Simulation summary

- h-BN, complex of a C atom occupying a N lattice site and a C atom occupying a B lattice site (C_{N}–C_{B}), at the measured lattice, charge -1, spin 1/2, about C2v symmetry, nucleus: B with 3 N at 1.44 to 1.45 Å, 2.49 Å from the atom with the most spin, mean of 2 alike: r²SCAN on HSE06 geometries (remark: in a test radical the isotropic part was over 25% off the all-electron value) isotropic ¹¹B hyperfine coupling constant 5.90 MHz, b(¹¹B) (A∥ = a + 2b) 2.34 MHz
- α-Al₂O₃ (space group R-3c), complex of a Zn atom occupying an Al lattice site and a C atom occupying an Al lattice site (Zn_{Al}–C_{Al}), charge +3, spin 3/2, about C3 symmetry, nucleus: O with 4 Al at 1.87 to 2.00 Å, 2.28 Å from the atom with the most spin, mean of 3 alike: r²SCAN on HSE06 geometries (remark: a state with opposed spins is lower; the ground state is unsure; in a test radical the isotropic part was over 25% off the all-electron value) isotropic hyperfine parameter a for ¹⁷O -12.0 MHz, electron–nuclear dipolar coupling constant T for ¹⁷O (A∥ = A_iso + 2T) -9.68 MHz
- amorphous indium germanium oxide (In:Ge = 5:1 in atomic ratio) with interstitial hydrogen, mean across sites: r2SCAN meta-GGA (remark: a learned potential made the glass; not checked against measurements; the RPA puts such levels lower in energy) (+1/-1) CTL below the CBM (hydridic H only at charge -1) -1.43 eV
- interstitial H near the interface of amorphous La2O3 on amorphous HfO2, 1.2 Å into the amorphous La2O3 from interface 1, bonded to 1 O at charge +1, bonded to 3 La at charge -1: HISS (remark: one site in one model; shallow levels aren't counted; includes a wider rearrangement of the stack) lowest-formation-energy charge state with the Fermi level at the valence band edge of amorphous La₂O₃ 1 e, stable charge state at the CBM of amorphous La₂O₃ -1 e
- amorphous InGaO_x (In/Ga = 3/1), O atom (bonded to 4 In; 3.60 Å from the defect) at an O vacancy holding one H (charge -1; as H on metal; the missing O was bonded to 3 In and 1 Ga; nearest metals Ga at 1.7 Å, In at 1.9 Å, In at 2.4 Å, In at 2.5 Å and In at 3.6 Å): r2SCAN meta-GGA (remark: such values missed their lab check; a learned potential made the glass; it may ionize in a larger cell; metals trap two of the electrons, and in HSE06 such forms are almost never as stable as charge +1) C_Q (e²qQ/h) of ¹⁷O 1.64 MHz, quadrupolar asymmetry 0.79
- HfN (100) surface, no adsorbates, surface area of 0.81 nm² per cell: RPBE//r²SCAN+rVV10 Φ 2.22 eV
- bare Ir(111), C atom (bonded to 3 H and N; one of 6 alike) of intact adsorbed HfCp(NMe2)3, coverage 0.98 per nm²: RPBE ΔSCF on r²SCAN+rVV10 geometries (remark: not checked against measurements; partly dissociated, with a bond stretched by over 18%) C 1s CLS (ref.: C bonded to 3 H and N in HfCp(NMe2)3 gas, WF of adsorbate-free surface added) -0.38 eV
- gaseous Zn(CH2SiMe3)Cl, name: chloro(trimethylsilylmethyl)zinc: binary-encounter-Bethe (BEB) theory on G0W0 levels//ωB97X-D3(BJ) (remark: not checked against measurements) total electron-impact ionization cross section at 12 eV 0.637 Å², total electron-impact ionization cross section at 15 eV 3.06 Å², total electron-impact ionization cross section at 20 eV 8.26 Å², total electron-impact ionization cross section at 30 eV 15.5 Å², total electron-impact ionization cross section at 50 eV 21.1 Å², total electron-impact ionization cross section at 70 eV 22.1 Å²
- *Al(CH₃)₃ decomposition to *Al(CH₃)₂ + *CH₃ over the Al-terminated (110) facet of Al₃Ta already covered by 8.6 Cl adatoms per nm², in-plane cell area 1.4 nm²: rev-vdW-DF2 (remark: this method missed its lab check on clean surfaces' barriers; the layer has a lower arrangement that the search missed; the surface itself rearranges; counts from the reactant's rearranged layer; the top may be too high, as its layer is in a higher form than the reactant's; may include a further rebuilding of the surface; the clean surface was searched harder than the layer; only an estimate, as no saddle converged; it binds differently on the clean surface; the clean surface's value is doubtful) transition-state energy relative to that on the clean surface, both referenced to the gas phase 1.16 eV
- ZB GaAs, complex of antisite Ga on the As sublattice and antisite Ga on the As sublattice (Ga_{As}–Ga_{As}), q = -2: r2SCAN meta-GGA mean Bader charge per atom for 4 As atoms lying 5.2 Å from the defect center -0.67 e
- the gas-phase dissociative electron attachment e⁻ + LaH(NEtMe)2 → La(NEtMe)2⁻ + H: ωB97M-V//ωB97X-D3(BJ) (remark: not checked against measurements) Eth (thermochemical, 0 K) 2.44 eV
- Mn adatom on Zn(0001): RPBE (remark: the same calculation in r2SCAN+rVV10 missed its lab check on barriers; the search for paths was incomplete; a saddle lies slightly off the traced path; functionals disagree on its spin) ΔE_hop, easy direction 0.112 eV, Ea for exchange with a surface atom 0.484 eV
- the reactant complex of the gas-phase ligand exchange Ni(acac)2 + SiH(CH3)3 → NiH(acac) + Si(CH3)3(OC(CH3)(CHC(CH3)(O))), triplet; acac: acetylacetonate: ωB97X-D3(BJ) r(Si–O) for the bond made in the reaction 3.35 Å, Mayer bond order of the Si–O bond formed in the reaction 0.00
- hexagonal HfB₂ (space group P6/mmm), migration of the H interstitial, at the highest-energy saddle point for 3D diffusion, H coordinated by 2 B: r2SCAN meta-GGA shortest H-B interatomic distance 1.27 Å, d(H–nearest ideal B site) 1.08 Å, site-to-site distance d for the H jump 1.13 Å
- amorphous In-Ga-Zn-O (In:Ga:Zn = 1:4:1), 20 non-hydroxyl O atoms (those within 4 Å of the defect) at an O vacancy holding two H (charge +2; as one H on metal and a hydroxyl; the missing O was bonded to 1 In, 1 Ga and 1 Zn; nearest metals Ga at 2.0 Å, In at 2.2 Å, Zn at 2.2 Å, Ga at 3.2 Å and Ga at 3.8 Å): r2SCAN meta-GGA (remark: not checked against measurements; a learned potential made the glass; without the cell's charged background, about 0.2 eV higher per unit of positive charge) mean O 1s binding energy shift in the initial-state approximation, relative to the same atoms without the defect 0.13 eV
- amorphous InGaO_x (In/Ga = 2/1), O atom (bonded to 3 In; 3.88 Å from the defect) at interstitial H (charge +1; as a hydroxyl; nearest metals In at 2.5 Å, In at 2.5 Å, In at 2.6 Å, In at 2.9 Å and Ga at 3.0 Å): LAK on r²SCAN geometries (remark: such values missed their lab check; a learned potential made the glass) C_Q (e²qQ/h) of ¹⁷O 4.13 MHz
- a 3-atom Sb cluster on Pt(111), lowest form found, unreacted with the surface: GGA-PBEsol (remark: the same calculation in r2SCAN+rVV10 missed its lab check; a larger cell may hold a lower, longer shape) per-atom dissociation energy of the supported cluster into isolated adatoms -0.29 eV, binding energy of one atom to the rest of the adsorbed cluster, relative to an isolated adatom (positive if bound) -0.44 eV, average energy per atom needed to remove all atoms of the cluster from the surface to vacuum as free atoms 4.85 eV
- monoclinic Ga₂O₃, complex of a Ti atom occupying a Ga lattice site and a Li atom occupying a Ga lattice site (Ti_{Ga}–Li_{Ga}), lowest formation energy configuration for each q: DD-r²SCAN (remark: the supercell may bias an open shell's anisotropy; not checked against measurements) P_min (q = 0), lowest principal value of the elastic dipole tensor Pij (P > 0 for expansion) 1.8 eV, median of the three elastic dipole tensor eigenvalues for the defect with charge 0 (positive when the crystal tends to expand) 2.2 eV, largest principal value of the elastic dipole tensor in charge state 0 (positive for lattice expansion) 5.7 eV
- wurtzite AlN (space group P63mc), Ge on Al's site next to a vacancy of N, net spin 0 μB at charge +2 and 1 μB at charge +1: HSE06 hybrid DFT (remark: such barriers missed their lab check, and real ones can be far lower) electron capture barrier from Marcus theory (initial charge state +2) 0.65 eV, classical hole-capture energy barrier from the crossing of the configuration-coordinate curves, initial charge +1 1.64 eV, non-radiative hole-capture barrier by Marcus theory, starting from charge state +1 1.05 eV
- rock-salt MgO, Ni atom occupying a Mg lattice site (Ni_{Mg}), charge 0, spin 1, about Oh symmetry, nucleus: Ni with 6 O at 2.11 Å, part of the defect and with the most spin: DD-PBE0 on HSE06 geometries (remark: transition-metal guests' couplings missed their lab check; the orbital term is left out, and may be large) ⁶¹Ni anisotropic hyperfine interaction constant b (A∥ = a + 2b) 0.00 MHz
- o-HfO₂ (space group Pca2₁), complex of a H interstitial defect and a Sc atom occupying a Hf lattice site (Hᵢ–Sc_{Hf}), charge -1, spin 1/2, about C1 symmetry, nucleus: O with 1 H at 1.03 Å, 1 Sc at 2.14 Å and 2 Hf at 2.18 to 2.30 Å, 1.03 Å from the atom with the most spin: r²SCAN on HSE06 geometries (remark: this charge is never the stable one; the electron may be partly the host's own) nuclear quadrupole coupling constant of ¹⁷O -5.86 MHz, Voronoi atomic spin population ρ 0.094 electrons
- fluorinated m-ZrO₂(-111) with F density 18.0 nm⁻², etch step HF(g) → F (on 1 Zr) + H (on 1 O), with the surface's Zr-F and Zr-F formed, and O-Zr and Zr-F parted (HF splitting its H-F bond, starting over Zr and O), simulation cell of 1.33 nm²: r²SCAN+rVV10 (remark: the surface is metastable, as it has a lower form; charges from the smooth valence density) total Bader charge of the gas-derived atoms in the adsorbed product state 0.06 e
- Ni(CH₂CHCH₂)₂(ads) → Ni(CH₂CHCH₂)(CH₂CCH₂)(ads) + H(ads) on NiSi₂(111) (Si termination, Si precoverage 15.6 nm⁻²), in-plane cell area 1.15 nm²: rev-vdW-DF2 (remark: the barrier may be too low, as DFT didn't follow the whole path) stretched C-H bond length in the TS geometry (bond breaking) 1.81 Å, imaginary frequency of the transition state (magnitude, rigid slab) 563 cm-1, q_ads(TS), net Bader charge -0.78 e, ZPE correction to the forward barrier -0.15 eV
- NbC (space group Fm-3m), B trapped at a vacancy of Nb, B next to 3 C: PBEsol on rescaled r²SCAN geometries (remark: not checked against measurements) vacancy trapping energy of interstitial boron neglecting zero-point energy (positive when trapping is favorable) 3.44 eV, B–vacancy binding energy (relative to interstitial B, positive for attraction, with r2SCAN ZPE correction) 3.45 eV
- amorphous-phase Si₂N₂O, reaction Si-O + H2S → Si-SH + H-O of one molecule with one Si-O bond, at one 1.63 Å bond picked for a low transition state and for a low product, with the attacked Si bonded to 3 O and 1 N, and the leaving O to 2 Si at an angle of 120° to the bond, at the transition state: r²SCAN+rVV10 (remark: a learned potential made the glass; the attacked bond doesn't fully break) QTAIM charge of the attacked Si center 3.10 e, net atomic charge of the leaving O from Bader analysis -1.55 e, Bader charge q of the S from the incoming molecule -0.51 e, net Bader charge on the transferring H 0.42 e
- amorphous InGaO_x (In/Ga = 1/2), O atom (neighbours Ga at 1.80 Å (which has 4 O), Ga at 1.86 Å (5 O), In at 2.33 Å (6 O); 2.6 Å from the defect) at an O vacancy (charge 0; the missing O was bonded to 3 Ga; nearest metals Ga at 1.6 Å, Ga at 2.0 Å, Ga at 2.1 Å, In at 3.3 Å and Ga at 3.4 Å): HSE06 on r²SCAN geometries (remark: such values missed their lab check; a learned potential made the glass; includes a lasting rearrangement of the glass) C_Q (e²qQ/h) of ¹⁷O -7.09 MHz, quadrupolar asymmetry 0.60
- amorphous GaZnO_x (Ga/Zn = 2/1), Zn atom (bonded to 4 O; 2.14 Å from the defect) at an O vacancy (charge 0; the missing O was bonded to 2 Ga and 1 Zn; nearest metals Ga at 1.4 Å, Ga at 1.7 Å, Zn at 2.1 Å, Ga at 3.5 Å and Ga at 3.8 Å): LAK on r²SCAN geometries (remark: such values missed their lab check; a learned potential made the glass) ⁶⁷Zn NQCC (C_Q) 34.2 MHz
- Ge solute at the Σ3 (112)[1-10] STGB in fcc Rh, 1 solute atom per 0.71 nm²: r2SCAN meta-GGA (remark: only its sign was checked against measurements) free-surface minus interface segregation energy per solute atom (Rice-Wang, negative = embrittling), with the most stable site on either fracture surface -1.01 eV, ΔW_sep (solute at its lowest-energy fracture-surface site) -0.23 J/m2
- a single Co adatom on Al(111) with Zr in a quarter of its top layer: GGA-PBEsol (remark: the same calculation in r2SCAN+rVV10 missed its lab check on metal adatoms; the adatom is metastable, as it's lower once it enters or rearranges the surface; functionals disagree on its spin; the added element's arrangement is assumed) adsorption energy relative to the free atom (negative = bound) -4.283 eV
- tetragonal ordered Ga₀.₅Al₀.₅Sb (space group P-4m2), K atom occupying a Ga lattice site (K_{Ga}), ordered alloy, at the chemical-potential limit that minimizes the defect formation energy, μ_K = -1.19 eV and μ_Ga = -0.34 eV referenced to the elements: r²SCAN+rVV10 with HSE06 band edges (remark: not converged with the cell's size; not checked against measurements) defect formation energy at the valence band maximum (q = 0) 3.12 eV, defect formation energy at the valence band maximum (q = -1) 3.81 eV, defect formation energy at the valence band maximum (q = -2) 4.24 eV, formation energy ΔEf with the Fermi level at the center of the bandgap 3.12 eV
- aqueous oxidation of the Si-As bond of Si(OH)3-AsH2 (a cluster model of arsenic-doped silicon) by peracetic acid, 3 further explicit waters, etchant at 1 mol/L, a second alternative to the lowest path found, multistep oxidation: ωB97M-V/C-PCM//B3LYP-D4 (remark: this method missed its lab check) Gibbs free energy of activation ΔG‡ at 25 °C for the greatest climb from the reactants or any previously reached minimum 103.2 kJ/mol
- amorphous-phase TiSi₂O₆, reaction Si-O + H2O → Si-OH + H-O of one molecule with one Si-O bond, attack on Si with 4 O ligands, at one bond of length 1.61 Å selected for a low TS, leaving O attached to 1 Si and 2 Ti at 111° and 138° relative to the bond: transition-state theory on r²SCAN+rVV10 (remark: not checked against measurements; a learned potential made the glass; other bonds change too; the search is unsure in glasses with a metal; the attacked bond doesn't fully break; counted from a lower form of the glass; no tunnelling or back reaction) log10 of the reaction rate per bond in s⁻¹ at 400 °C, in equilibrium with the gas at 1 bar 5.7, log10 of the reaction rate per bond in s⁻¹ at 900 °C, in equilibrium with the gas at 1 bar 5.7